Computed values

crystal & space group & case & theory & remark & isotropic ²⁹Si hyperfine coupling a [MHz] & axial ²⁹Si hyperfine coupling b (A∥ = a + 2b) [MHz] \\
\hline
diamond cubic Si & Fd-3m & interstitial Tc, charge -1, spin 1, about Td symmetry, nucleus: Si with 4 Si at 2.31 to 2.36 Å, 4.77 Å from the atom with the most spin, mean of 4 alike & hybrid DFT (HSE06) & sensitive to the k-mesh; the isotropic part lacks core polarization & 6.77 & 0.18 \\
4H-SiC & P63mc & B on C's site next to F on C's site, 4H polytype, charge +1, spin 1/2, on the quasi-cubic site of C and the quasi-cubic site of C, about C1 symmetry, nucleus: Si with 3 C at 1.89 to 1.90 Å and 1 B at 1.96 Å, 6.32 Å from the atom with the most spin & hybrid DFT (HSE06) & this charge is never the stable one; the isotropic part lacks core polarization & -25.8 & -1.71 \\
alpha-quartz SiO$_{2}$ & P3$_{2}$21, trigonal & B–C complex (BSi–CSi), charge 0, spin 1/2, about C1 symmetry, nucleus: Si with 4 O at 1.60 to 1.66 Å, 1.66 Å from the atom with the most spin & r²SCAN on HSE06 geometries & the isotropic part lacks core polarization & 41.6 & 0.75 \\
beta-Si$_{3}$N$_{4}$ & P6$_{3}$/m, hexagonal & Mn on the Si site (MnSi), charge +1, spin 1, about Cs symmetry, nucleus: Si with 4 N at 1.72 to 1.76 Å, 3.09 Å from the atom with the most spin, mean of 2 alike & r²SCAN on HSE06 geometries & the isotropic part lacks core polarization & -7.93 & -0.96 \\
sinoite (Si$_{2}$N$_{2}$O) & - & P–H complex ($\mathrm{P_{Si}}$–$\mathrm{H_{i}}$), charge -1, spin 1/2, about C1 symmetry, nucleus: Si with 1 O at 1.62 Å and 3 N at 1.72 to 1.73 Å, 2.74 Å from the atom with the most spin & r²SCAN on HSE06 geometries & this charge is never the stable one; the isotropic part lacks core polarization & -9.86 & -0.89 \\